Simulation summary

BeCN2 in P42/mmc by HSE06 hybrid DFT -> theoretical minimum vertical gap between the valence and conduction bands 4.42 eV, D_calc 2.15 g cm⁻³
Y5Fe10Ir3 in C2/m by DFT (PBE) -> net magnetization 1.21 μB/atom